compound & symmetry & system & method & ΔM_tot [μ_B] \\
\hline
VO2(M2) & C2/m & neutral O vacancy, site 4i at 0.1 0 0.8, O-rich & r²SCAN+U & 2 \\